First-principles data

[GGA-PBEsol] NiSi2, open step along [11-2] on the (111) surface, fluorite structure, unreconstructed, terrace ending in a whole Si-Ni-Si layer, one layer high, from the vicinal (132) surface with terraces 7.6 Å wide, lowest-energy edge termination in PBEsol at midway chemical potentials, whose least coordinated atom is Si with 5 neighbours, stoichiometric, for the Si atom with 5 neighbours within 2.80 Å: displacement Δz from the ideal bulk site along the outward normal of the vicinal surface = -0.10 angstrom, mean bond strain with respect to the bulk crystal = -2.5 %
[GGA-PBEsol] Li2Pt (space group P6/mmm) (remark: not checked against measurements; the lattice has imaginary phonons at 295 K in one or more functionals): product of bulk resistivity and electron mean free path for current along a, with constant mean free path = 25.2 ×10⁻¹⁶ Ω m², ρλ along the c axis at constant λ = 6.65 ×10⁻¹⁶ Ω m², direction-averaged ρ₀λ product (constant mean free path approximation) = 13.1 ×10⁻¹⁶ Ω m²
[RPBE ΔSCF on r2SCAN+rVV10 geometries] pristine NiSi(010) in the Pnma setting with b as the smallest lattice parameter, C atom (in CH3; bonded to 3 H, and to Si of the surface; 1.9 Å above the adsorbate-free surface's top heavy atom) of reacted GaMe3 (split into CH3Ga (on Ni and Si) and 2 × CH3 (on Si)), coverage 0.89 per nm² (remark: its lab check passed, but had no case like this; the thin slab distorts; the surface is metastable, as it has a lower form; other products may be lower): binding energy E_b of the carbon 1s level with respect to the Fermi energy after calibration to one experimental line = 283.55 eV
[B2GP-PLYP-D3(BJ)//ωB97X-D3(BJ)] gas-phase dissociative ionization e⁻ + Si(SiMe3)F3 → SiF3 + SiMe3⁺ + 2 e⁻ (remark: not checked against measurements): thermochemical onset at 0 K = 9.87 eV
[ωB97X-D3(BJ)] gaseous PdF4, name: palladium tetrafluoride: zero-point vibrational energy = 0.205 eV, harmonic frequency of the softest vibrational mode = 80 cm-1, highest harmonic vibrational frequency = 686 cm-1
[r²SCAN] interstitial H in amorphous In-Ga-Zn oxide (In:Ga:Zn = 1:1:4), charge +1, as a hydroxyl whose O is bonded to Ga at 1.92 Å, Zn at 2.00 Å, In at 2.35 Å, with the next O 1.69 Å from H (remark: a learned potential made the glass; this method's wavenumbers just missed their lab check): harmonic wavenumber of the O–H stretching mode = 2921 cm-1, interatomic distance of the O–H bond = 1.008 angstrom, net atomic charge of H from Bader analysis = 0.63 e
[TASK on r2SCAN geometries] monoclinic β-Ga2O3 (C2/m) with 2.5% of the Ga atoms replaced by Ta (9.5×10²⁰ cm⁻³), periodic array of neutral dopants, site beside 6 O, at the undoped r2SCAN lattice, no spin-orbit coupling (remark: not checked against measurements): mean energy of the lowest majority-spin Ta d level in the conduction band (above the valence band edge) = 5.17 eV, bottom of the lowest majority-spin Ta d level in the conduction band (above the valence band edge) = 5.16 eV, top of the lowest majority-spin Ta d level in the conduction band (above the valence band edge) = 5.19 eV, filling fraction of the lowest majority-spin Ta d level resonant with the conduction band = 0.0 %, share on Ta of the lowest majority-spin Ta d level in the conduction band = 72 %
[r²SCAN] amorphous mixed oxide of indium, gallium and zinc in the atomic proportions 1:3:2, O atom (bonded to 2 Ga and 1 Zn; 3.58 Å from the defect) at interstitial H (charge -1; as a hydroxyl; nearest metals Ga at 2.4 Å, Zn at 2.5 Å, Zn at 2.5 Å, Zn at 2.7 Å and Ga at 2.7 Å) (remark: such values missed their lab check; a learned potential made the glass; metals trap two of the electrons, and in HSE06 such forms are almost never as stable as charge +1; includes a lasting rearrangement of the glass): ¹⁷O NMR quadrupolar coupling parameter C_Q = 5.01 MHz, EFG asymmetry parameter η = 0.45
[r2SCAN on HSE06 geometries] hexagonal GaN, point defect Cu(Ga), charge -1, spin 1/2, about Cs symmetry, nucleus: N with 3 Ga at 1.92 Å and 1 Cu at 1.96 Å, 1.96 Å from the atom with the most spin: ¹⁴N nuclear quadrupole coupling constant = 0.50 MHz, Voronoi atomic spin population ρ = 0.187 electrons
[r²SCAN] O vacancy near the amorphous HfO2/amorphous In2O3 interface, 3.0 Å into the amorphous HfO2 from interface 2, at a site bonded to 3 Hf (remark: one site in one model; shallow levels aren't counted; a lower structure may be missing): stable charge q between the valence and conduction band edges of a-In2O3 = 2 e
[r2SCAN+rVV10] Cu2O(100) with 5.6 bridging OH/nm² (model of native copper oxide), MoCl5 adsorbed on a full inhibitor layer of bis(dimethylamino)dimethylsilane (bound by SiMe2(NMe2)2 + H* → SiC4H12N* + C2H7N; 1.4 per nm²), less one molecule per cell,, 1.43 nm² cell (remark: not checked against measurements): adsorption energy of the intact molecule, negative when bound = -2.98 eV
[rev-vdW-DF2] CH3CH2C adsorbed on Si-terminated ZrSi2(021) (axes c < a < b) (remark: this method missed its lab check): formation energy w.r.t. CH4(g) + H2(g) = 1.95 eV
[HSE06 (relaxed in HSE06)] F_O defect in a-Ga-Zn-O (Ga/Zn = 2/1), at an O site originally bonded to Ga at 1.81 Å, Ga at 1.88 Å, Zn at 1.99 Å (remark: a learned potential made the glass; not checked against measurements; one site in one model): charge-state transition level (+/-) under the CBM = 0.00 eV
[r2SCAN+rVV10] amorphous HfO2 with 6.7 OH per nm², surface O atom (bonded to 3 Hf; 3.9 Å below the adsorbate-free surface's top heavy atom) beside intact adsorbed HfCp(NMe2)3, coverage 0.84 per nm² (remark: one small patch, and a learned potential made the glass; at best metastable, as a reacted form is lower; a bond of the surface opens): minimum O–Hf bond length = 1.98 angstrom, d_max(O–Hf) = 2.17 angstrom
[r2SCAN + Landauer transport] bcc W asymmetric Σ75 (3 -4 0)/(2 -11 10) GB, 52.2° misorientation, with interstitial C, site ranked 3 of 135 from the most stable by a learned potential, 0.66 solute atoms per nm² (remark: this method missed its lab check on pure metals' clean boundaries): added area-specific resistance vs. the undoped boundary = -0.019 fΩ m², specific resistance (resistance × area) = 1.61 fΩ m², mean electron reflectance with the (3 -4 0) grain as the incident side = 56.5 %, mean electron reflectance with the (2 -11 10) grain as the incident side = 56.9 %, Landauer conductance divided by cross-sectional area = 0.3530 ×10¹⁵ S/m²
[optB88-vdW//rev-vdW-DF2] elementary step AlH3F* → AlH2F* + H* on the Al-terminated (110) surface of γ-TiAl (remark: this method puts whole depositions too far uphill; a bond is so stretched that an adsorbate may be little more than its pieces): reaction energy with each species adsorbed separately = -0.11 eV